DFT results

Iodine in an interstitial position (I_i) in cubic RuSi (Pm-3m, #221) (I kicks out one Si and occupies its site, HI and H2 partial pressures of 1 bar each, neglecting compound formation) was studied in r2SCAN (remark: not checked against measurements; the small cell strains the interstitial, raising its energy), where its log10 of the equilibrium concentration of dissolved I in atoms per host atom at 100 °C equals -174.7, its log10 of the equilibrium concentration of dissolved I in atoms per host atom at 400 °C equals -98.8 and its log10 of the equilibrium concentration of dissolved I in atoms per host atom at 800 °C equals -63.6.